Relaxed structures from a DFT study of Mo on N's site in free-standing monolayer h-BN

They can include metastable forms and reference structures, such as a clean host or a free molecule. Learned potentials proposed many of the starting structures, and made any amorphous part.

A slab (B81MoN80, charge -2, net moment 3 μB), relaxed in HSE06:
162
Lattice="22.4557 0 0 -11.2278 19.4472 0 0 0 16" pbc="T T F"
B 7.479 -0.001 6.849
B 9.979 -0.002 6.796
B 12.477 -0.002 6.795
B 14.977 -0.001 6.845
N 9.979 1.44 6.803
N 12.477 1.44 6.801
B 8.728 2.158 6.829
B 11.228 2.158 6.801
B 13.728 2.158 6.827
N 8.731 3.6 6.829
N 11.228 3.6 6.803
N 13.725 3.6 6.827
B 9.978 4.319 6.812
B 12.478 4.319 6.811
N 7.483 5.761 6.846
N 9.98 5.761 6.808
N 12.476 5.761 6.808
N 14.973 5.761 6.845
B 8.729 6.48 6.819
B 11.228 6.481 6.804
B 13.727 6.48 6.819
N 6.236 7.922 6.829
N 8.732 7.923 6.808
N 11.228 7.923 6.802
N 13.724 7.923 6.808
N 16.22 7.922 6.829
B -4.985 8.64 6.83
B -2.491 8.639 6.85
B 2.491 8.639 6.849
B 4.985 8.64 6.828
B 7.482 8.642 6.811
B 9.979 8.644 6.804
B 12.477 8.644 6.804
B 14.974 8.642 6.812
N -4.989 10.083 6.803
N -2.494 10.082 6.807
N 0 10.083 6.81
N 2.494 10.082 6.806
N 4.989 10.083 6.801
N 7.485 10.084 6.801
N 9.98 10.085 6.807
N 12.476 10.085 6.808
N 14.972 10.084 6.803
B -6.235 10.805 6.802
B -3.74 10.803 6.796
B -1.246 10.802 6.795
B 1.247 10.802 6.795
B 3.74 10.803 6.795
B 6.236 10.805 6.799
B 8.732 10.808 6.81
B 11.228 10.808 6.818
B 13.724 10.808 6.811
N -6.237 12.246 6.802
N -3.742 12.245 6.782
N -1.247 12.244 6.771
N 1.248 12.244 6.771
N 3.743 12.245 6.781
N 6.238 12.246 6.799
N 8.733 12.247 6.825
N 11.228 12.247 6.843
N 13.723 12.247 6.827
B -7.485 12.971 6.827
B -4.989 12.967 6.795
B -2.494 12.965 6.774
B 0 12.965 6.765
B 2.495 12.965 6.773
B 4.99 12.967 6.792
B 7.485 12.971 6.824
N -4.99 14.407 6.805
N -2.495 14.406 6.771
N 0 14.405 6.759
N 2.495 14.406 6.771
N 4.991 14.407 6.802
B -6.239 15.131 6.847
B -3.743 15.127 6.794
B -1.248 15.126 6.766
B 1.248 15.126 6.766
B 3.744 15.127 6.792
B 6.24 15.132 6.843
N -3.743 16.567 6.809
N -1.248 16.566 6.771
N 1.248 16.566 6.771
N 3.744 16.567 6.806
B -2.497 17.286 6.795
B 0 17.286 6.774
B 2.497 17.286 6.793
N -2.496 18.727 6.806
N 0 18.727 6.782
N 2.497 18.727 6.804
N 7.482 1.439 6.858
N 14.974 1.44 6.855
B 6.227 2.157 6.922
B 16.229 2.157 6.918
N 6.235 3.6 6.919
N 16.221 3.6 6.916
B 7.478 4.317 6.863
B 14.978 4.317 6.861
N 4.987 5.76 6.919
N 17.469 5.76 6.918
B -3.733 6.475 6.922
B 3.734 6.475 6.922
B 6.23 6.478 6.863
B 16.226 6.478 6.863
N -3.74 7.921 6.859
N -1.246 7.92 6.887
N 1.246 7.92 6.887
N 3.74 7.921 6.859
B 0 8.639 6.861
B 9.981 12.973 6.858
B 12.476 12.973 6.859
N -7.486 14.409 6.855
N 7.486 14.409 6.851
N 9.981 14.409 6.912
N 12.475 14.409 6.913
B -8.734 15.137 6.917
B 8.735 15.137 6.914
N -6.239 16.569 6.884
N 6.239 16.569 6.879
B -4.994 17.289 6.859
B 4.994 17.289 6.855
N -4.993 18.727 6.885
N 4.993 18.727 6.881
B 4.98 0 6.979
B 17.476 0 6.974
N 4.987 1.439 6.994
N 17.469 1.439 6.99
B 4.978 4.314 6.98
B 17.478 4.314 6.978
N -2.492 5.76 6.995
N 2.493 5.76 6.996
B -1.242 6.474 6.981
B 1.243 6.474 6.981
B 11.228 15.14 6.973
N -8.733 16.569 6.99
N 8.733 16.569 6.987
B -7.49 17.295 6.977
B 7.49 17.295 6.973
N 7.489 18.729 7.049
B 3.729 2.152 7.141
B 18.727 2.152 7.138
N 3.743 3.601 7.105
N 18.713 3.601 7.103
B -2.48 4.314 7.14
B 2.481 4.314 7.142
N 0 5.758 7.057
N 11.228 16.566 7.098
B -9.98 17.303 7.136
B 9.98 17.303 7.134
N -7.489 18.729 7.053
B 2.486 0.005 7.263
B 19.97 0.005 7.26
N 2.509 1.441 7.349
N 19.947 1.441 7.347
N -1.255 3.613 7.35
B 0 4.311 7.266
N -9.974 18.715 7.346
N 9.974 18.715 7.345
N 1.255 3.613 7.351
B 1.306 2.194 7.792
B 21.15 2.194 7.79
B 11.228 19.379 7.789
Mo -0.001 1.438 9.241

A slab (B81MoN80, charge +1, net moment 2 μB), relaxed in HSE06:
162
Lattice="22.4557 0 0 -11.2278 19.4472 0 0 0 16" pbc="T T F"
N 7.488 1.439 7.046
N 9.981 1.439 7.006
N 12.475 1.439 6.994
N 14.968 1.439 7.004
N 17.459 1.439 7.04
B 8.738 2.161 7.009
B 11.228 2.16 6.998
B 13.719 2.161 7.01
B 16.207 2.161 7.048
N 6.245 3.601 7.009
N 8.737 3.601 6.988
N 11.231 3.601 7.002
N 13.725 3.601 7.04
B 5.007 4.327 7.026
B 7.495 4.324 6.985
B 9.985 4.323 6.994
B 12.477 4.322 7.031
N 4.997 5.764 6.997
N 7.491 5.763 6.974
N 9.985 5.763 7.001
B 3.755 6.491 7.034
B 6.247 6.486 6.979
B 8.74 6.484 6.989
B 11.231 6.483 7.039
N 3.747 7.925 7.03
N 6.242 7.924 6.983
N 8.738 7.924 7.003
B 4.997 8.646 7.003
B 7.491 8.645 6.996
B 9.985 8.644 7.044
N 4.993 10.084 7.008
N 7.489 10.084 7.013
B 3.744 10.802 7.03
B 6.241 10.804 7.01
N 3.742 12.241 7.024
N 6.24 12.244 7.018
B 2.494 12.961 7.042
B 4.99 12.961 7.013
B 7.487 12.961 7.048
N 2.494 14.401 7.024
N 4.99 14.402 7.007
B 1.245 15.121 7.04
B 3.741 15.12 7.002
B 6.236 15.118 7.025
N 1.245 16.563 7.017
N 3.742 16.563 6.986
N 6.237 16.561 7.02
B -0.003 17.283 7.036
B 2.492 17.282 6.99
B 4.987 17.28 6.99
N -0.002 18.724 7.014
N 2.494 18.724 6.98
N 4.989 18.724 6.981
B -1.249 19.445 7.029
B 1.245 19.445 6.993
B 3.737 19.445 6.982
B 6.228 19.442 7.016
B 7.486 -0.001 7.093
N 4.999 1.441 7.137
N 19.937 1.426 7.142
B 6.25 2.162 7.057
B 18.687 2.16 7.126
N 3.755 3.604 7.099
N 16.221 3.6 7.111
B 2.526 4.341 7.144
B 14.968 4.322 7.095
N 2.504 5.769 7.101
N 12.479 5.762 7.058
N 14.973 5.76 7.141
B 13.723 6.483 7.113
N 11.232 7.923 7.064
N 13.725 7.922 7.143
B 2.499 8.642 7.08
B 12.477 8.643 7.117
N 2.495 10.079 7.069
N 9.984 10.084 7.071
N 12.477 10.084 7.149
B 1.248 10.8 7.106
B 8.737 10.803 7.051
B 11.23 10.803 7.126
N 1.246 12.239 7.085
N 8.736 12.245 7.075
B -0.002 12.961 7.112
B 9.982 12.962 7.136
N -0.002 14.401 7.085
N 7.487 14.404 7.059
B -1.25 15.122 7.11
B 8.733 15.119 7.123
N -1.251 16.563 7.083
N 8.733 16.564 7.144
B -2.497 17.284 7.108
B 7.48 17.272 7.076
N -2.498 18.725 7.073
N 7.481 18.719 7.074
B 4.993 0.001 7.213
B 3.771 2.169 7.182
B 17.459 4.321 7.21
B 1.256 6.483 7.183
B 16.215 6.481 7.208
N 1.249 7.916 7.153
N 16.219 7.919 7.227
B 0.002 8.64 7.203
B 14.97 8.642 7.194
N -2.494 10.076 7.242
N 0 10.076 7.169
N 14.971 10.082 7.214
B -6.238 10.802 7.238
B -3.743 10.801 7.241
B -1.248 10.8 7.194
B 13.723 10.803 7.197
N -6.239 12.244 7.248
N -3.744 12.241 7.225
N -1.249 12.239 7.165
N 11.229 12.245 7.164
N 13.722 12.245 7.229
B -4.991 12.963 7.238
B -2.496 12.962 7.186
B 12.475 12.963 7.222
N -4.994 14.405 7.235
N -2.498 14.402 7.163
N 9.982 14.406 7.175
B -3.745 15.123 7.191
N -3.747 16.566 7.169
B -4.992 17.285 7.207
N -4.995 18.728 7.17
B 8.712 19.422 7.192
N 1.276 3.62 7.302
N 18.718 3.593 7.266
N 0.005 5.749 7.309
N 17.467 5.756 7.259
B -1.246 6.479 7.335
B 18.71 6.477 7.312
N -3.74 7.913 7.291
N -1.245 7.911 7.28
B -2.495 8.639 7.276
B 17.465 8.64 7.257
N -4.99 10.079 7.251
B -7.487 12.964 7.254
N -7.49 14.408 7.284
N 12.473 14.407 7.276
B -6.24 15.124 7.268
B 11.226 15.121 7.263
B 13.719 15.126 7.311
N -6.244 16.569 7.276
N 11.223 16.569 7.345
B -7.487 17.285 7.336
B 9.974 17.274 7.272
N -7.493 18.733 7.337
B 2.501 0.002 7.447
N 2.521 1.449 7.37
B 21.117 2.124 7.447
B 0.024 4.327 7.392
B 19.948 4.316 7.415
N -2.49 5.746 7.385
N -8.741 16.574 7.373
B 12.467 17.286 7.429
N 9.968 18.726 7.364
N -1.229 3.563 7.549
B 1.346 2.217 7.56
N -9.999 18.746 7.576
B 11.182 19.424 7.683
Mo -0.076 1.722 9.026

A slab (B81MoN80, net moment 1 μB), relaxed in HSE06:
162
Lattice="22.4557 0 0 -11.2278 19.4472 0 0 0 16" pbc="T T F"
B 9.979 0.004 6.828
B 12.476 0.004 6.825
N 9.98 1.444 6.826
N 12.476 1.445 6.827
B 8.731 2.164 6.847
B 11.228 2.164 6.821
N 8.732 3.605 6.839
N 11.228 3.605 6.818
N 13.724 3.605 6.849
B 9.98 4.325 6.82
B 12.476 4.325 6.827
N 7.484 5.766 6.847
N 9.98 5.766 6.813
N 12.476 5.766 6.822
B 8.732 6.486 6.821
B 11.228 6.486 6.812
B 13.724 6.486 6.839
N 6.237 7.926 6.838
N 8.732 7.927 6.812
N 11.228 7.927 6.81
N 13.724 7.927 6.831
B 4.989 8.646 6.847
B 7.484 8.647 6.818
B 9.98 8.648 6.81
B 12.476 8.648 6.82
B 14.971 8.647 6.845
N 2.494 10.086 6.849
N 4.99 10.087 6.825
N 7.485 10.088 6.813
N 9.98 10.089 6.817
N 12.476 10.088 6.828
N 14.971 10.088 6.841
B -6.237 10.808 6.849
B 1.247 10.806 6.847
B 3.742 10.807 6.828
B 6.237 10.808 6.817
B 8.733 10.809 6.821
B 11.228 10.809 6.833
B 13.723 10.809 6.842
N -3.743 12.248 6.844
N -1.248 12.247 6.834
N 1.247 12.247 6.823
N 3.743 12.248 6.816
N 6.238 12.249 6.822
N 8.733 12.25 6.841
B -2.496 12.969 6.835
B 0 12.968 6.822
B 2.495 12.968 6.816
B 4.99 12.97 6.822
B 7.486 12.97 6.844
N -2.496 14.41 6.832
N 0 14.409 6.813
N 2.496 14.41 6.814
N 4.991 14.411 6.835
B -1.248 15.13 6.821
B 1.248 15.13 6.812
B 3.744 15.13 6.829
N -1.249 16.571 6.822
N 1.248 16.571 6.814
N 3.744 16.571 6.844
B -2.497 17.291 6.844
B 0 17.291 6.816
B 2.496 17.291 6.831
N -2.497 18.731 6.847
N 0 18.731 6.818
N 2.497 18.731 6.838
B 7.482 0.004 6.887
B 14.973 0.004 6.878
N 7.484 1.445 6.884
N 14.972 1.445 6.885
B 6.236 2.164 6.939
B 13.724 2.164 6.851
B 16.22 2.164 6.945
N 6.237 3.605 6.923
N 16.219 3.605 6.942
B 7.483 4.325 6.866
B 14.972 4.325 6.884
N 4.989 5.766 6.924
N 14.972 5.766 6.871
B 3.741 6.485 6.941
B 6.236 6.485 6.866
B 16.22 6.485 6.897
N -3.742 7.925 6.919
N 1.246 7.923 6.942
N 3.742 7.926 6.886
N 16.219 7.926 6.871
B -4.989 8.646 6.88
B -2.494 8.644 6.915
B 0 8.644 6.924
B 2.493 8.644 6.89
N -4.99 10.087 6.858
N -2.495 10.085 6.872
N 0 10.085 6.872
B -3.742 10.807 6.856
B -1.247 10.806 6.858
N -6.238 12.249 6.854
N 13.723 12.25 6.864
N 11.228 12.25 6.863
B -7.486 12.971 6.874
B -4.991 12.97 6.853
B 9.981 12.971 6.875
B 12.475 12.971 6.888
N -7.487 14.411 6.91
N -4.992 14.411 6.866
N 7.486 14.411 6.878
N 9.981 14.411 6.933
N 12.475 14.411 6.948
B -6.24 15.132 6.907
B -3.744 15.131 6.854
B 6.239 15.132 6.873
B 8.733 15.131 6.938
N -6.241 16.573 6.949
N -3.745 16.571 6.867
N 6.24 16.573 6.916
B -4.993 17.292 6.918
B 4.992 17.292 6.892
N -4.994 18.732 6.937
N 4.993 18.732 6.918
B 4.986 0.005 7.025
B 17.468 0.005 7.008
N 4.991 1.445 7.024
N 17.465 1.445 7.022
B 4.989 4.325 6.978
B 17.467 4.325 7.005
N 2.496 5.767 7.027
N 17.466 5.765 6.959
B -3.741 6.484 6.975
B -1.246 6.483 7.048
B 1.247 6.483 7.031
N -1.247 7.923 6.957
B -8.734 15.132 6.966
B 11.228 15.132 6.996
N 8.733 16.57 7.017
B -7.488 17.293 7.039
B 7.487 17.292 7.005
N 3.746 3.608 7.103
N 18.71 3.607 7.128
N -2.495 5.765 7.06
N 0 5.761 7.123
N -8.734 16.571 7.05
N 11.228 16.567 7.12
B 9.977 17.287 7.15
N -7.49 18.734 7.116
N 7.488 18.733 7.086
B 3.748 2.165 7.15
B 18.709 2.164 7.156
B -2.496 4.328 7.183
B 2.498 4.33 7.152
B -9.979 17.288 7.175
B 2.498 0.005 7.309
B 19.955 0.001 7.283
B 0.002 4.327 7.314
N 2.516 1.449 7.367
N 19.942 1.445 7.357
N -1.258 3.616 7.394
N 1.262 3.621 7.369
N -9.976 18.717 7.388
N 9.972 18.714 7.355
B 1.33 2.212 7.729
B 21.132 2.197 7.721
B 11.219 19.368 7.718
Mo 0.012 1.448 9.19

A slab (B81MoN80, charge +2, net moment 1 μB), relaxed in rev-vdW-DF2:
162
Lattice="22.5838 0 0 -11.2919 19.5581 0 0 0 16" pbc="T T F"
N -1.262 3.681 7.156
B -2.535 4.392 7.176
N -2.519 5.818 7.154
N 17.559 5.802 7.216
B -1.258 6.538 7.2
B 16.299 6.528 7.226
B 18.805 6.541 7.171
N -3.769 7.979 7.16
N -1.253 7.974 7.203
N 16.306 7.971 7.19
B -2.511 8.703 7.174
B 15.049 8.693 7.208
B 17.557 8.701 7.165
N -5.019 10.145 7.16
N -2.507 10.146 7.186
N 15.053 10.14 7.187
B -6.275 10.865 7.166
B -3.763 10.869 7.173
B -1.252 10.871 7.235
B 13.798 10.86 7.211
N -6.271 12.312 7.165
N -3.76 12.317 7.187
N 13.801 12.309 7.197
B -5.015 13.038 7.178
B -2.504 13.042 7.23
B 12.548 13.025 7.234
B 15.059 13.028 7.173
N -7.521 14.478 7.171
N -5.013 14.487 7.195
N 12.55 14.479 7.226
B -6.265 15.205 7.186
B -3.758 15.212 7.244
B 13.812 15.188 7.183
N -8.768 16.641 7.167
N -6.267 16.659 7.216
B -10.01 17.339 7.187
B -7.514 17.373 7.213
N -9.99 18.797 7.164
N 18.819 3.634 7.314
B 15.045 4.354 7.347
B 17.548 4.364 7.296
N 0.001 5.804 7.304
N 15.05 5.798 7.285
B 13.792 6.522 7.295
N 11.287 7.965 7.339
N 13.796 7.967 7.256
B 0.003 8.699 7.275
B 12.541 8.689 7.282
N 0.004 10.144 7.279
N 12.543 10.137 7.258
B 1.26 10.87 7.338
B 11.289 10.856 7.298
N -1.249 12.318 7.256
N 11.291 12.308 7.291
B 0.005 13.041 7.315
N -2.504 14.491 7.26
N 0.007 14.491 7.343
B -1.25 15.215 7.319
B 11.299 15.189 7.305
N -3.76 16.663 7.29
N 11.302 16.654 7.324
B -5.011 17.385 7.288
B -2.504 17.387 7.348
N -7.52 18.83 7.315
B 5.03 -0.001 7.399
B 7.531 0 7.412
B 10.038 0.003 7.428
N 10.033 1.45 7.449
N 12.547 1.452 7.449
B 11.288 2.175 7.443
B 13.796 2.18 7.436
B 16.301 2.187 7.444
B -1.301 2.311 7.412
N 11.287 3.623 7.428
N 13.798 3.625 7.393
N 16.309 3.629 7.369
B 10.03 4.346 7.442
B 12.54 4.349 7.39
B 0.003 4.378 7.357
N 10.031 5.793 7.421
N 12.541 5.795 7.351
B 1.259 6.53 7.389
B 8.777 6.516 7.443
B 11.285 6.517 7.37
N 1.255 7.969 7.355
N 8.777 7.964 7.42
B 2.511 8.696 7.401
B 7.524 8.686 7.439
B 10.031 8.688 7.37
N 2.511 10.141 7.387
N 5.018 10.137 7.442
N 7.526 10.137 7.425
N 10.034 10.136 7.352
B 3.767 10.865 7.42
B 6.272 10.861 7.439
B 8.782 10.858 7.39
N 1.26 12.317 7.351
N 3.768 12.316 7.427
N 6.276 12.313 7.446
N 8.784 12.31 7.395
B 2.514 13.042 7.402
B 7.531 13.031 7.435
B 10.038 13.026 7.352
N 2.517 14.492 7.425
N 10.043 14.483 7.375
B 1.261 15.216 7.399
B 8.79 15.197 7.448
N -1.25 16.664 7.358
N 1.262 16.665 7.427
B 0.005 17.388 7.407
N -5.018 18.834 7.367
N -2.508 18.836 7.397
N 0.003 18.837 7.433
B -11.195 19.45 7.416
B -8.754 19.545 7.365
B 12.548 0.005 7.455
B 15.055 0.007 7.494
B 17.561 0.009 7.538
N 4.999 1.444 7.497
N 7.519 1.448 7.464
N 15.059 1.456 7.463
N 17.574 1.462 7.509
N 20.102 1.466 7.538
B 6.264 2.171 7.5
B 8.778 2.174 7.464
B 18.793 2.209 7.478
N 6.26 3.617 7.531
N 8.774 3.62 7.475
B 7.521 4.343 7.5
N 2.495 5.781 7.489
N 5.007 5.786 7.528
N 7.52 5.79 7.488
B 3.758 6.513 7.494
B 6.267 6.515 7.497
N 3.759 7.961 7.455
N 6.268 7.962 7.47
B 5.016 8.688 7.457
B 5.023 13.038 7.451
N 5.027 14.491 7.476
N 7.536 14.487 7.464
B 3.77 15.213 7.466
B 6.279 15.208 7.494
N 3.775 16.667 7.49
N 6.287 16.666 7.53
N 8.798 16.662 7.513
B 10.055 17.344 7.485
B 2.514 17.39 7.468
B 5.024 17.388 7.521
B 7.534 17.377 7.54
N 2.516 18.84 7.478
N 5.03 18.843 7.529
N 10.065 18.849 7.543
B 8.773 19.553 7.506
N 2.466 1.426 7.607
B 3.748 2.165 7.57
N 1.213 3.596 7.603
N 3.741 3.609 7.599
B 2.495 4.337 7.566
B 5.009 4.341 7.555
N 7.542 18.842 7.55
B 1.219 2.153 7.781
Mo -0.582 1.116 8.846

A slab (B81MoN80, charge +1, net moment 2 μB), relaxed in rev-vdW-DF2:
162
Lattice="22.5838 0 0 -11.2919 19.5581 0 0 0 16" pbc="T T F"
B 10.04 0.001 7.042
B 12.546 0.001 7.038
N 10.036 1.45 7.045
N 12.544 1.449 7.014
N 15.051 1.45 7.019
B 11.29 2.175 7.026
B 13.794 2.176 6.999
B 16.296 2.178 7.017
N 11.289 3.623 7.026
N 13.797 3.624 6.979
N 16.305 3.625 6.98
B 12.541 4.349 7
B 15.047 4.351 6.969
B 17.551 4.356 7.007
N 12.542 5.797 7.007
N 15.051 5.798 6.967
N 17.561 5.799 6.996
B 13.795 6.523 6.989
B 16.303 6.525 6.978
B 18.811 6.528 7.047
N -3.765 7.97 7.045
N 13.798 7.97 7.006
N 16.308 7.971 6.988
B -5.022 8.696 7.013
B 12.543 8.693 7.048
B 15.051 8.695 7
N -5.019 10.142 7.02
N 15.054 10.143 7.017
B -6.274 10.865 7.018
B -3.763 10.864 7.046
N -6.273 12.313 7.025
N -3.762 12.312 7.041
B -7.527 13.034 7.045
B -5.017 13.036 7.027
N -7.527 14.485 7.049
N -5.017 14.486 7.024
B -6.27 15.207 7.03
B -3.76 15.21 7.032
N -6.271 16.659 7.034
N -3.762 16.66 7.033
B -5.013 17.383 7.04
B -2.505 17.384 7.041
N -2.507 18.834 7.046
N 0.002 18.834 7.043
B 5.033 0.001 7.121
B 7.534 0.001 7.069
B 15.053 0.002 7.071
N 7.528 1.45 7.099
N 17.554 1.451 7.081
B 8.784 2.175 7.081
B 18.787 2.187 7.122
N 8.78 3.623 7.103
N 18.811 3.629 7.078
B 10.035 4.348 7.07
N -2.515 5.801 7.127
N 10.034 5.796 7.087
B 8.782 6.52 7.146
B 11.288 6.521 7.054
N 11.289 7.969 7.074
B -2.51 8.692 7.097
B 10.036 8.692 7.13
N -2.508 10.138 7.085
N 12.544 10.142 7.073
B -1.253 10.863 7.121
B 11.291 10.864 7.128
B 13.799 10.865 7.05
N -1.252 12.311 7.101
N 13.8 12.315 7.069
B -2.507 13.037 7.062
B 0.003 13.037 7.126
B 12.546 13.034 7.124
N -2.507 14.486 7.05
N 0.003 14.486 7.103
N 12.546 14.488 7.147
B -8.778 15.2 7.092
B -1.251 15.21 7.067
B 1.258 15.211 7.122
N -8.778 16.653 7.09
N -1.252 16.66 7.053
N 1.259 16.66 7.094
B -7.52 17.377 7.068
B 0.003 17.384 7.062
B 2.511 17.385 7.107
N -7.52 18.832 7.121
N -5.015 18.834 7.069
N 2.512 18.834 7.067
N 5.022 18.836 7.14
B 17.558 0.005 7.167
N 5.021 1.449 7.184
B 6.28 2.175 7.162
N 6.272 3.622 7.211
B 7.53 4.348 7.167
B 20.052 4.365 7.164
N 7.527 5.795 7.19
B -1.258 6.52 7.211
B 6.275 6.519 7.248
N -1.254 7.962 7.173
N 6.273 7.966 7.249
N 8.781 7.968 7.164
B 0.001 8.691 7.217
B 7.528 8.692 7.212
N 0.001 10.136 7.18
N 2.51 10.137 7.246
N 7.528 10.141 7.225
N 10.036 10.142 7.156
B 1.257 10.864 7.202
B 3.766 10.864 7.246
B 6.275 10.864 7.247
B 8.783 10.864 7.205
N 1.257 12.312 7.173
N 3.767 12.313 7.229
N 8.784 12.315 7.237
N 11.291 12.315 7.161
B 2.512 13.037 7.191
B 5.021 13.038 7.243
B 10.038 13.035 7.225
N 2.514 14.487 7.169
N 5.023 14.49 7.24
B 3.766 15.212 7.193
B 11.294 15.204 7.24
N 3.769 16.663 7.164
B -10.025 17.361 7.172
B 5.019 17.386 7.194
N -10.013 18.819 7.192
B -8.752 19.55 7.233
N 20.042 1.46 7.281
B 3.779 2.173 7.305
B 5.024 4.347 7.298
N -0.002 5.784 7.343
N 5.018 5.792 7.307
B 3.766 6.516 7.338
N 1.254 7.96 7.29
N 3.763 7.962 7.304
B 2.511 8.69 7.283
B 5.02 8.691 7.271
N 5.019 10.139 7.258
N 6.276 12.315 7.255
B 7.53 13.037 7.262
N 7.533 14.492 7.294
N 10.04 14.49 7.277
B 6.275 15.211 7.274
B 8.786 15.209 7.322
N 6.28 16.666 7.274
N 11.295 16.665 7.301
B 7.527 17.385 7.333
N 7.534 18.842 7.298
B 20.054 0.015 7.384
N 2.519 1.438 7.387
N -1.275 3.64 7.352
N 3.763 3.617 7.381
N 2.506 5.785 7.4
B 1.256 6.518 7.353
N 8.791 16.669 7.392
B 10.045 17.373 7.434
B 21.226 2.229 7.546
B 2.516 4.342 7.463
B -0.007 4.351 7.452
B -11.221 19.495 7.49
N 1.246 3.6 7.601
N 10.053 18.863 7.554
B 1.304 2.148 7.708
Mo -0.208 1.292 9.033

A slab (B81MoN80, net moment 3 μB), relaxed in rev-vdW-DF2:
162
Lattice="22.5838 0 0 -11.2919 19.5581 0 0 0 16" pbc="T T F"
B 10.036 0 0.021
B 12.547 0 0.021
N 10.037 1.449 0.019
N 12.547 1.449 0.02
B 8.782 2.173 0.035
B 11.292 2.173 0.015
B 13.802 2.173 0.036
N 8.782 3.622 0.03
N 11.292 3.622 0.011
N 13.802 3.622 0.03
B 10.037 4.346 0.014
B 12.547 4.346 0.014
N 7.527 5.795 0.038
N 10.037 5.795 0.009
N 12.547 5.795 0.009
N 15.056 5.795 0.038
B 8.782 6.519 0.017
B 11.292 6.519 0.005
B 13.802 6.519 0.017
N 6.273 7.968 0.03
N 8.782 7.968 0.009
N 11.292 7.968 0.003
N 13.802 7.968 0.009
N 16.311 7.968 0.03
B -5.018 8.692 0.035
B 5.018 8.692 0.036
B 7.527 8.692 0.015
B 10.037 8.693 0.005
B 12.547 8.693 0.005
B 15.056 8.692 0.014
N -5.018 10.141 0.019
N -2.509 10.14 0.034
N 0 10.139 0.043
N 2.509 10.14 0.034
N 5.018 10.141 0.02
N 7.528 10.141 0.011
N 10.037 10.142 0.009
N 12.547 10.142 0.009
N 15.056 10.141 0.011
B -6.273 10.866 0.014
B -3.763 10.865 0.021
B -1.254 10.864 0.03
B 1.254 10.864 0.03
B 3.763 10.865 0.021
B 6.273 10.866 0.015
B 8.782 10.866 0.015
B 11.292 10.866 0.016
B 13.801 10.866 0.014
N -6.273 12.315 0.019
N -3.764 12.314 0.015
N -1.255 12.314 0.016
N 1.255 12.314 0.016
N 3.764 12.314 0.016
N 6.273 12.315 0.02
N 8.783 12.315 0.03
N 11.292 12.315 0.038
N 13.801 12.315 0.03
B -7.528 13.04 0.035
B -5.019 13.04 0.021
B -2.509 13.039 0.014
B 0 13.038 0.014
B 2.509 13.039 0.015
B 5.019 13.04 0.021
B 7.528 13.04 0.036
N -5.02 14.489 0.033
N -2.51 14.488 0.016
N 0 14.488 0.011
N 2.51 14.488 0.016
N 5.02 14.489 0.034
B -3.765 15.213 0.03
B -1.255 15.212 0.013
B 1.255 15.212 0.014
B 3.765 15.213 0.03
N -3.766 16.662 0.043
N -1.255 16.661 0.016
N 1.255 16.661 0.016
N 3.766 16.662 0.044
B -2.511 17.385 0.03
B 0 17.385 0.015
B 2.511 17.385 0.03
N -2.511 18.834 0.034
N 0 18.834 0.015
N 2.511 18.834 0.034
B 7.525 0 0.064
B 15.058 0 0.065
N 7.527 1.449 0.064
N 15.057 1.449 0.065
B 6.272 2.173 0.112
B 16.312 2.173 0.112
N 6.273 3.622 0.101
N 16.311 3.622 0.101
B 5.018 4.346 0.149
B 7.527 4.346 0.053
B 15.057 4.346 0.053
B 17.566 4.346 0.149
N 5.018 5.795 0.101
N 17.566 5.795 0.101
B -3.763 6.519 0.112
B 3.763 6.519 0.112
B 6.272 6.519 0.053
B 16.312 6.519 0.053
N -3.763 7.967 0.065
N -1.254 7.965 0.103
N 1.254 7.965 0.103
N 3.763 7.967 0.065
B -2.508 8.69 0.065
B 0 8.69 0.083
B 2.508 8.69 0.065
B 10.037 13.04 0.053
B 12.546 13.04 0.053
N -7.529 14.488 0.064
N 7.529 14.488 0.065
N 10.037 14.488 0.101
N 12.546 14.488 0.1
B -8.783 15.213 0.112
B -6.275 15.214 0.064
B 6.275 15.214 0.065
B 8.783 15.213 0.112
B 11.292 15.213 0.149
N -6.276 16.663 0.102
N 6.276 16.663 0.103
B -5.021 17.386 0.082
B 5.021 17.386 0.083
N -5.022 18.835 0.102
N 5.022 18.835 0.103
B 5.016 0.001 0.18
B 17.568 0.001 0.181
N 5.02 1.449 0.185
N 17.564 1.449 0.185
N -2.51 5.796 0.185
N 2.51 5.796 0.185
B -1.254 6.516 0.181
B 1.254 6.516 0.181
N -8.783 16.66 0.184
N 8.783 16.66 0.185
B -7.53 17.387 0.18
B 7.53 17.387 0.181
B 3.769 2.174 0.302
B 18.815 2.174 0.302
N 3.767 3.624 0.26
N 18.817 3.624 0.26
B 2.512 4.35 0.302
B -2.512 4.35 0.302
N 0 5.79 0.256
N 11.292 16.657 0.26
B -10.035 17.381 0.302
B 10.035 17.381 0.302
N -7.532 18.836 0.256
N 7.532 18.836 0.256
B 2.512 -0.001 0.439
B 20.072 -0.001 0.44
B 0 4.349 0.44
N 2.526 1.453 0.502
N 20.058 1.453 0.502
N -1.266 3.635 0.502
N 1.266 3.635 0.502
N -10.032 18.817 0.502
N 10.032 18.817 0.502
B 1.325 2.214 0.842
B 21.258 2.214 0.842
B 11.292 19.476 0.842
Mo 0 1.449 2.327
